r2SCAN+rVV10 gives Sn2Ti3O10 (Cmm2) a formation energy of -2.78 eV atom⁻¹.
r2SCAN gives IrLa2O6 (P2_12_12_1) a formation energy of -2.46 eV atom⁻¹.
Boltzmann equation in the hybrid HSE06 gives SrLaAlO4 (P212121) an average phonon broadening relative to mode frequency at 300 K from the BTE with the HSE06 hybrid functional of 8.67 %.
HSE06 gives Cd3SbCl3 (Pm) (carriers: both) a HSE06 conduction-band effective mass in the light-mass direction of 0.24 mₑ, a HSE06 electron effective mass along the heaviest direction of 0.31 mₑ, an electron density-of-states effective mass (HSE06) of 0.26 mₑ, an assured DOS mass md* for electrons from HSE06 of 0.26 mₑ, a HSE06 Fermi surface complexity factor for electrons of 0.9 and an assured electron Fermi-surface complexity factor Nv*K* at the HSE06 level of 0.9.
r2SCAN+rVV10 with the gap of HSE06, with independent particles predicts that In3AlAs4 (P-43m) (gap: HSE06, wavelength: 193, period: 100, width: 30, height: 300) has a real part of the film's complex refractive index at 193 nm of 1.58 and a film k at 193 nm of 2.61.
r2SCAN gives AlPtSc (Pnma) a magnetic moment of 0.00 μB per atom.
r2SCAN+U predicts that a (31-2)-oriented Ni4ZnO5 surface (C2/m) has a surface energy of 1.07 J/m².
HSE06 gives Al2Mg3Se6 (R3) a magnetic moment of 0.00 μB per atom.
anisotropic Eliashberg theory in r2SCAN gives Er3Pr2Se6 (C2/m) a Tc within anisotropic Migdal-Eliashberg theory at the r2SCAN level of 0.3 K.
HSE06 predicts that Al2Ca4Si2O11 (Cc) (temperature: 300) has a HSE06 lattice thermal conductivity along the most conductive direction at 300 K of 2.56 W/mK, an average isotopically pure lattice thermal conductivity at 300 K (BTE, HSE06) of 2.31 W/mK, a HSE06-BTE ratio of four-phonon to total scattering for heat-conducting modes at T = 300 K of 17.0 %, a phonon mean free path at which the normalized cumulative κL reaches 0.5 (BTE with HSE06, T = 300 K) of 1.7 nm, an a-axis lattice thermal conductivity at 300 K (BTE, HSE06) of 2.31 W/mK and a HSE06 phonon thermal conductivity in the b direction at 300 K from Boltzmann transport theory of 2.56 W/mK.
r2SCAN gives Li3PrS3 (R-3) (remark: 4f moments left out) a magnetic moment of 0.00 μB per atom.
G0W0@r2SCAN gives Hf5Te4 (I4/m) a G0W0 quasiparticle lifetime of electrons 2 eV above the Fermi level of 6.7 fs, an electron IMFP at 2 eV (G0W0) of 2.2 nm, an electron IMFP at 5 eV (G0W0) of 0.5 nm, a G0W0 quasiparticle lifetime of holes 2 eV below the Fermi level of 4.3 fs and a hot-hole inelastic mean free path λh at 2 eV from one-shot GW of 1.2 nm.